Calculated properties

Compound & Space group & System & Functional & Remark & Result \\
\hline
gaseous In(MeCp)Me2 & - & name: dimethyl(methylcyclopentadienyl)indium & binary-encounter-Bethe (BEB) theory on G0W0 levels//ωB97X-D3(BJ) & this method missed its lab check & peak total electron-impact ionization cross section 27.0 Å² \\
ruthenium monoaluminide & Pm$\bar{3}$m, No. 221 & Si diffusing by the vacancy mechanism, Si substituting for Ru together with an Ru vacancy as the initial state, whose lowest-energy solute-vacancy complex places Si on an Al site & optB86b-vdW on r2SCAN geometries & the same calculation in r2SCAN missed its lab check & activation energy of diffusion at a fixed vacancy concentration 0.94 eV \\
MgAl2O4 spinel & Fd-3m & interstitial Ni & hybrid DFT (HSE06) & a lower state may be missing; less sure for a partly filled d or f shell; the host's gap may be too narrow; this method missed its lab check & transition level above valence band (+2/+1) 3.95 eV; transition level below conduction band (+2/+1) 3.23 eV; transition level above valence band (+1/0) 5.31 eV; transition level below conduction band (+1/0) 1.87 eV \\
the gas-phase ligand exchange CoCp2 + Al(CH3)3 → Co(CH3)Cp + Al(CH3)2Cp & - & - & PW6B95-D3(BJ)//ωB97X-D3(BJ) (ωB97X-V for some structures) & not checked against measurements; spin-contaminated & transition-state enthalpy at 298 K (relative to the separated reactants, doublet path, step 2 of 2) 72.9 kJ/mol \\
Ge(100)(2×1)-F, one F atop each dimer atom & - & etch step (*Ge)2(*GeF)GeF + F(g) → (*Ge)2GeF2 + *GeF• (F• breaking the Ge-Ge dimer bond), A = 1.28 nm² per surface cell & HSE06-D3(BJ)//r2SCAN+rVV10 with a ωB97M-V cluster correction & not checked against measurements & reaction energy (from the separated reactants to the product) -3.65 eV \\
4H-SiC & P63mc & As on Si's site next to P on Si's site, in its lowest form at each charge & DD-r2SCAN & not checked against measurements & relaxation volume (charge 0) 5.6 Å³; slope of the formation energy with tensile biaxial strain in the (001) plane (charge 0) -167 meV/%; slope of the formation energy with tensile strain under uniaxial stress along [100] (charge 0, minimum over orientations) -102 meV/%; slope of the formation energy with tensile strain under uniaxial stress along [100] (charge 0, maximum over orientations) 4 meV/% \\
second transition state in the aqueous cleavage of the Si-C bond of Si(OH)2-CH2 in the ring Si(OH)2CH2(SiH2CH2) (a cluster model of SiC or SiCO) by HF2⁻ & - & 3 further explicit waters, etchant at 1 mol/L, associative path; at this point: Si-C breaks and 2 H transfers & ωB97M-V/SMD//B3LYP-D4 & - & Si-C Wiberg bond order (bond to the leaving group) 0.24; intrinsic atomic orbital charge on the central Si 1.80 e; intrinsic atomic orbital charge on the leaving C -1.23 e \\
molybdenum & Im$\bar{3}$m, No. 229 & Mn_Mo + N_i defect complex, supercell of 108 sites, pair distance 2.16 Å, 4 shared host neighbours, N with 5 neighbouring Mo & DFT (r2SCAN) & - & shortest N-Mo distance 1.92 Å \\
the gas-phase protolysis BH(CH3)2 + H2 → BH2CH3 + CH4 & - & - & transition-state theory with Eckart tunneling on ωB97M-V//ωB97X-D3(BJ) & this method missed its lab check on rates & log10 of the rate constant in cm³ molecule⁻¹ s⁻¹ (100 °C, high-pressure limit) -26.7; log10 of the rate constant in cm³ molecule⁻¹ s⁻¹ (200 °C, high-pressure limit) -23.7; log10 of the rate constant in cm³ molecule⁻¹ s⁻¹ (300 °C, high-pressure limit) -21.8; log10 of the rate constant in cm³ molecule⁻¹ s⁻¹ (400 °C, high-pressure limit) -20.4 \\
wurtzite aluminium nitride & - & Mg$_\text{Al}$-V$_\text{N}$, charge +1, spin 1/2, about Cs symmetry, nucleus: Mg with 3 N at 1.99 to 2.01 Å, part of the defect, 3.33 Å from the atom with the most spin & r2SCAN on HSE06 geometries & - & quadrupole coupling eQVzz/h of ²⁵Mg 23.8 MHz; net spin on the atom (in its Voronoi cell) 0.145 electrons \\
amorphous indium gallium zinc oxide with an atomic ratio of In:Ga:Zn = 2:1:2 & - & In atom (bonded to 6 O; 3.72 Å from the defect) at an O vacancy holding one H (charge -1; as H on metal; the missing O was bonded to 2 In and 1 Ga; nearest metals Ga at 1.6 Å, In at 1.6 Å, In at 2.8 Å, Ga at 3.2 Å and Zn at 3.5 Å) & DFT (r2SCAN) & not checked against measurements; a learned potential made the glass; it may ionize in a larger cell; metals trap two of the electrons, and in HSE06 such forms are almost never as stable as charge +1; without the cell's charged background, about 0.2 eV higher per unit of positive charge; with the core hole its sign may differ & initial-state In 1s binding-energy shift (relative to its element's mean in the defect-free film) 0.04 eV; initial-state In 1s binding-energy shift (relative to the same atom without the defect) 0.20 eV \\
bare W(110) & - & Cl atom (in BCl2; bonded to B, and to W of the surface) of the adsorbed product of the step BCl3 → BCl2* + Cl*, coverage 0.88 per nm² & r2SCAN ΔSCF on r2SCAN+rVV10 geometries & its lab check passed, but had no case like this; the product may have lower forms & core-level Cl 2p3/2 binding energy (from the Fermi level, calibrated to one measured line) 199.20 eV \\
interstitial O$_2$ molecule in a-InGaZnO of composition In:Ga:Zn = 2:1:1 & - & - & HSE06 (relaxed in HSE06) & a learned potential made the glass; not checked against measurements; only 4 of 8 sites gave a value; it may sooner change its charge at most sites; a lower hop is often missed; one hop doesn't show how mobile it is; the sites that gave a value needn't be typical & standard deviation over sites beside voids of the lowest single-hop barrier (charge 0, O2 moves to another place) 0.90 eV \\
amorphous In-Ga-Zn oxide (In:Ga:Zn = 1:4:1) & - & Ga atom (bonded to 5 O; 2.84 Å from the defect) at an O vacancy holding one H (charge +1; as H on metal; the missing O was bonded to 1 In, 1 Ga and 1 Zn; nearest metals Ga at 2.1 Å, Zn at 2.1 Å, In at 2.7 Å, Ga at 2.7 Å and Zn at 3.1 Å) & HSE06 on r2SCAN geometries & such values missed their lab check; a learned potential made the glass; the sign means little, as η is near 1 & quadrupole coupling C_Q of ⁷¹Ga -10.3 MHz \\
c-boron nitride & - & C$_\text{B}$-V$_\text{B}$, charge +1, spin 3/2, about Cs symmetry, nucleus: B with 4 N at 1.53 to 1.57 Å, 3.08 Å from the atom with the most spin, mean of 2 alike & PBEsol on HSE06 geometries & the sign means little, as η is near 1 & quadrupole coupling eQVzz/h of ¹¹B 0.28 MHz \\
the reaction Al(CH3)2Cl* → Al(CH3)Cl* + CH3* on Al-terminated Al3Ti(110) precovered with 3.6 N(CH3)2 per nm² & - & 1.4 nm² cell & harmonic transition-state theory on optB88-vdW//rev-vdW-DF2 & the same calculation in rev-vdW-DF2 missed its lab check on clean surfaces' barriers; an adsorbed state may be short-lived; the layer rearranges into a higher form than its reference, and a lower one may exist; no saddle, as the path falls straight to the products; may be too fast, as any rise to the separated fragments isn't counted & log10 of the forward rate constant in s⁻¹ (200 °C) 7.4; log10 of the forward rate constant in s⁻¹ (300 °C) 7.9; log10 of the forward rate constant in s⁻¹ (400 °C) 8.3 \\